crystal; symmetry; system; method; remark; surface energy [J m-2]
TaVMo; P4/nmm; (100)-oriented surface, 6.2 Å film; hybrid DFT (HSE06); doubtful: it includes the strain energy of another functional's geometry; 3.02
Y3PdCu2; P4/mmm; (110)-oriented surface, 9.7 Å film; DFT (PBEsol); -; 1.16
Hf2TiNi; P4/mmm; (110)-oriented surface, 8.8 Å film; SG4; doubtful: it includes the strain energy of another functional's geometry; 1.94
Mo2RuNi; I4/mmm; (100)-oriented surface, 3.8 Å film; DFT (r2SCAN); -; 2.85
BaLa2Se3; P-3m1; (10-10) surface, 15.0 Å film; hybrid DFT (HSE06); doubtful: it includes the strain energy of another functional's geometry; 1.05
AuInBi; P6_3mc; (10-10)-oriented surface, 7.8 Å film; DFT (r2SCAN); -; 0.43
Mg6RhAg; I4/mmm; (100)-oriented surface, 6.8 Å film; hybrid DFT (HSE06); doubtful: it includes the strain energy of another functional's geometry; 0.91
RuRh2Ga3; P-3m1; (10-10) surface, 3.7 Å film; DFT (r2SCAN); -; 2.07
FePdSb4; P2_1/c; (001)-oriented surface, 6.4 Å film; hybrid DFT (HSE06); doubtful: it includes the strain energy of another functional's geometry; 0.20
BaSrPt; P3m1; (11-20) surface, 6.6 Å film; HSE03; doubtful: it includes the strain energy of another functional's geometry; 0.51
SrLa5Au6; Cmmm; (100) surface, 7.9 Å film; r2SCAN+SOC; doubtful: it includes the strain energy of another functional's geometry; 0.78
Ti5Se4; I4/m; (110)-oriented surface, 6.8 Å film; DFT (r2SCAN); -; 0.55
L10 TaIr; -; (110)-oriented surface, 10.1 Å film; mBEEF; doubtful: it includes the strain energy of another functional's geometry; 3.20
Pb5Se4Te; I4/mmm; (100) surface, 8.7 Å film; DFT (r2SCAN); -; 0.27
Pb3Sn3SeTe5; P2/m; (110)-oriented surface, 11.6 Å film; MACE-MPA-0 (machine-learned potential); -; 0.23
ordered Mg0.25Zn0.75Se0.75Te0.25; P3m1; (11-20)-oriented surface, 4.1 Å film; PET-OMAD-S (machine-learned potential); -; 0.30
Ra2Sn; Fm-3m; (111) surface, 9.8 Å film; DFT (r2SCAN); -; 0.30
ZrTa5Ru6; P2/m; (001)-oriented surface, 6.8 Å film; PET-MAD-S 1.6 (machine-learned potential); -; 2.52
Ag2In; Cmcm; (001)-oriented surface, 12.0 Å film; OFR2; doubtful: it includes the strain energy of another functional's geometry; 0.71
KHO; P21/c; (010) surface, 9.8 Å film; optB88-vdW; doubtful: it includes the strain energy of another functional's geometry; 0.58
ThAu2In; Fm-3m; (110)-oriented surface, 10.0 Å film; hybrid DFT (HSE06); doubtful: it includes the strain energy of another functional's geometry; 1.06
CsScGeBr6; P312; (11-20)-oriented surface, 10.5 Å film; DFT (r2SCAN); -; 0.14
LiUN2; I4_1/amd; (001)-oriented surface, 8.3 Å film; PET-OMat-S (machine-learned potential); -; 0.75
Rb3LaCl6; C2/m; (010)-oriented surface, 12.0 Å film; AM05; doubtful: it includes the strain energy of another functional's geometry; 0.16